Simulation summary

We ran HSE06 on a cubic ordered Mg0.125Cd0.875Te(110) slab in F-43m (MgCd3Te4 termination above Cd4Te4, from the bulk band edges) and found that its ionisation energy is 5.8 eV.
When a rhombohedral GdCuO2(01-15) slab in R-3m (a half layer of GdO2 termination above Cu, from the bulk band edges) is calculated with HSE06, the ionisation energy is 5.9 eV.